DFT results

TiZrCa2O6 (P2_1/c, monoclinic) by DFT-r2SCAN => density 4.36 g/cm³, energy above competing phases 13 meV/atom, cohesive energy 6.66 eV/atom
Cr2SiB2 (Cmmm) by DFT-r2SCAN => density 5.84 g/cm³, energy above competing phases 30 meV/atom, cohesive energy 5.13 eV/atom, states at Fermi level 0.29 per eV per atom
Mg2La8P3S6 (P-3m1, trigonal) by r2SCAN+rVV10 => density 4.84 g/cm³, energy above competing phases 86 meV/atom, cohesive energy 5.51 eV/atom, states at Fermi level 0.34 per eV per atom
InZn2PSe2 (R3m, rhombohedral) by r2SCAN+rVV10 => density 5.10 g/cm³, energy above competing phases 22 meV/atom, cohesive energy 3.14 eV/atom
Y4As3Se (I4/mmm, tetragonal) by DFT-r2SCAN => density 5.60 g/cm³, energy above competing phases 1 meV/atom, cohesive energy 5.38 eV/atom, states at Fermi level 0.21 per eV per atom
Sr2LiGe6 (Amm2, orthorhombic) by DFT-r2SCAN => density 5.08 g/cm³, energy above competing phases 174 meV/atom, cohesive energy 3.45 eV/atom, states at Fermi level 0.36 per eV per atom
K2HfTe2Cl (P-3m1) by DFT-PBEsol => density 5.11 g/cm³, energy above competing phases 33 meV/atom, states at Fermi level 0.35 per eV per atom
Nb2Ti4GaScO16 (P2, monoclinic) by DFT-r2SCAN => density 4.84 g/cm³, energy above competing phases 23 meV/atom, cohesive energy 6.62 eV/atom
Cd2MgPrCsS5 (P3m1, trigonal) by DFT-r2SCAN => density 4.15 g/cm³, energy above competing phases 39 meV/atom
CrCoBi2O6 (R3, rhombohedral) by r2SCAN+U => density 8.97 g/cm³, energy above competing phases 91 meV/atom
AgPSe (Cmc2_1, orthorhombic) by DFT-r2SCAN => density 5.23 g/cm³, energy above competing phases 72 meV/atom, cohesive energy 3.00 eV/atom
CdGeSe3 (C222_1, orthorhombic) by r2SCAN+rVV10 => density 5.07 g/cm³, energy above competing phases 14 meV/atom, cohesive energy 3.16 eV/atom
Be2AgCu3 (Imm2, orthorhombic) by DFT-r2SCAN => density 7.74 g/cm³, energy above competing phases 106 meV/atom, cohesive energy 3.66 eV/atom, states at Fermi level 0.29 per eV per atom
Sc3C4 (P4/mmm) by DFT-r2SCAN => density 3.60 g/cm³, energy above competing phases -3 meV/atom, cohesive energy 6.63 eV/atom, states at Fermi level 0.27 per eV per atom
VTeCl3OF4 (Cm) by r2SCAN+rVV10 => density 3.44 g/cm³, energy above competing phases 10 meV/atom, cohesive energy 3.80 eV/atom
hexagonal SnTi3, nonmagnetic calculation by DFT-r2SCAN => density 6.11 g/cm³, cohesive energy 4.64 eV/atom, states at Fermi level 1.074 per eV per atom [lab value: SnTi3 (P63/mmc): density = 6 g/cm³]
K3Ni2SbO6 (P6322) by r2SCAN+U => density 4.90 g/cm³, energy above competing phases 9 meV/atom
CuCsO2 (Cmcm, orthorhombic) by r2SCAN+U => density 4.33 g/cm³, energy above competing phases -30 meV/atom
Zr2C (R-3m, rhombohedral) by DFT-r2SCAN => density 6.20 g/cm³, energy above competing phases 25 meV/atom, cohesive energy 7.04 eV/atom, states at Fermi level 0.52 per eV per atom
Mg2Sb3B4F25 (P3, trigonal) by r2SCAN+rVV10 => density 3.58 g/cm³, energy above competing phases 28 meV/atom, cohesive energy 4.75 eV/atom
Sc2TeO6 (P4_2/mnm, tetragonal) by DFT-r2SCAN => density 4.90 g/cm³, energy above competing phases 11 meV/atom, cohesive energy 5.73 eV/atom
MnMgO2 (R-3m, rhombohedral) by r2SCAN+U => density 4.55 g/cm³, energy above competing phases 18 meV/atom
K2GeSe2 (P21/m) by r2SCAN+rVV10 => density 3.40 g/cm³, cohesive energy 3.29 eV/atom, states at Fermi level 0.055 per eV per atom
AuNi2Sc3SiSb2 (P3m1, trigonal) by DFT-r2SCAN => density 7.00 g/cm³, energy above competing phases 52 meV/atom, cohesive energy 4.74 eV/atom
C14 Laves phase Au2K by DFT-r2SCAN => density 10.51 g/cm³, energy above competing phases -1 meV/atom, cohesive energy 2.90 eV/atom, states at Fermi level 0.23 per eV per atom
V3KSi2O9 (P6_3/mmc, hexagonal) by r2SCAN+U => density 3.43 g/cm³, energy above competing phases -17 meV/atom
LiSrO (P4/nmm) by DFT-PBEsol => density 3.44 g/cm³, energy above competing phases 13 meV/atom, states at Fermi level 0.18 per eV per atom
K3NiH4Br (P4/nmm) by DFT-r2SCAN => density 2.39 g/cm³, energy above competing phases 19 meV/atom, cohesive energy 2.62 eV/atom
Zn3BaGeN4 (Cm, monoclinic) by DFT-r2SCAN => density 6.48 g/cm³, energy above competing phases 60 meV/atom, cohesive energy 3.61 eV/atom
Al10As4S9 (R3) by r2SCAN+rVV10 => density 2.78 g/cm³, energy above competing phases 36 meV/atom, cohesive energy 4.36 eV/atom
AlCu2AgGeS5 (Cc, monoclinic) by DFT-r2SCAN => density 4.24 g/cm³, energy above competing phases 31 meV/atom, cohesive energy 3.87 eV/atom
Ca3PbSe4 (I4/mmm) by r2SCAN+rVV10 => density 5.00 g/cm³, energy above competing phases 12 meV/atom, cohesive energy 4.48 eV/atom